DFT results

formula & symmetry & functional & remark & enthalpy of formation [eV/atom] \\
\hline
Hf$_{2}$PtAl$_{3}$ & No. 65 & HSE06 & - & -0.69 \\
KYSe$_{2}$ & No. 164 & GGA-PBEsol & - & -1.74 \\
CaNiAlSi$_{2}$ & No. 119 & LDA & doubtful: it includes the strain energy of another functional's geometry & -0.57 \\
TaMo$_{3}$S$_{4}$Se$_{2}$Te$_{2}$ & No. 156 & rVV10 & - & -0.69 \\